Mg38HgS39 (P4), (001) slab; DFT-r2SCAN; specific surface energy 0.52 J m⁻²
LiZn2Al2AsS4 (C2), phosphorus substitutional on sulfur; r2SCAN, against HSE06's band edges; acceptor transition level relative to the valence band maximum 1.34 eV; distance of the deepest charge transition level from the closer band edge 1.34 eV; E_peak of the acceptor emission 1.80 eV; defect capture barrier E_b (classical) 1.70 eV
BaSrCoUO6 (P-1); r2SCAN+U; mean atomic volume 14.3 Å^3/atom
KBTeO5 (Pna2_1), (110) slab; DFT-r2SCAN (remark: may be polar); specific surface energy 0.93 J m⁻²
Lu2Ir3Al9 (Cmcm); DFT-r2SCAN; mean energy for a set of vacant lattice sites 2.37 eV
CuMgZnTe3 (C2/m); r2SCAN+rVV10; calculated density 5.22 g/cm^3; crystal binding energy relative to isolated atoms 2.97 eV atom⁻¹; DOS at the Fermi level 0.322 per eV per atom
Ga2O3 (Cmc21); DFT-HSE06; formation energy -1.90 eV atom⁻¹ [experimental value: Ga2O3 (C2/m): formation enthalpy -1080 kJ/mol (298 K)]
GdGa (Cmcm), (010) surface; DFT-r2SCAN; electron work function 2.83 eV
Ti2V3Tc4 (P-3m1); DFT-r2SCAN; formation energy -0.43 eV atom⁻¹
LuBiMg2O6 (R3); DFT-r2SCAN; shear elastic modulus 79 GPa; Young modulus 200 GPa
Hf2Ni12P7 (P-6); DFT-r2SCAN; mean atomic volume 11.7 Å^3/atom
Co7NiSi16 (Fm-3m), (111) slab; the study of adsorption in HSE06 (starting from r2SCAN's structures) (remark: on one of two sides that nearly tie); E_ads(H) from HSE06 -0.65 eV; E_ads(S) from HSE06 -1.04 eV; difference in adsorption energies (H minus S) at the HSE06 level 0.39 eV
Sc6SeS5 (C2/m); DFT-r2SCAN; bulk modulus K 102 GPa
Sb20S3F54 (P1); DFT-HSE06; calculated electronic band gap 4.15 eV
Hf3In2B4 (P-6m2); DFT-r2SCAN; bulk modulus K 153 GPa
NiCuZn2 (P4/mmm); DFT-r2SCAN; calculated density 8.73 g/cm^3; E_hull (compound itself excluded from the hull) 9 meV/atom; crystal binding energy relative to isolated atoms 3.03 eV atom⁻¹; DOS at the Fermi level 0.40 per eV per atom